Calculated properties

| Compound | Case | Method | Remark | ¹⁷O NMR quadrupolar coupling parameter C_Q [MHz] |
|---|---|---|---|---|
| In-Ga-Zn oxide (amorphous, 2:2:1 metal atomic ratio) | O atom (bonded to 2 In, 1 Ga and 1 Zn at 2.02 to 2.20 Å), sample 7, generated by quenching, no defect introduced | LAK on r²SCAN geometries | such values missed their lab check; a learned potential made the glass | 2.73 |